DFT results

DFT (PBE) predicts that rhombohedral FeLa2BiO6 in R-3 (+0.8% strain applied along the [1-100] axis) has a net magnetization of 0.50 μB per atom.
DFT (r2SCAN) gives monoclinic In5GaAl2N8 in Cm ((001) in-plane biaxial strain of -3.6%, no out-of-plane cell relaxation) a m_h* (harmonic average over directions) of 0.440 m_e, a total energy per atom referenced to zero strain of 43.63 meV atom⁻¹ and a mean in-plane normal stress in the tension-positive convention of -14.93 GPa.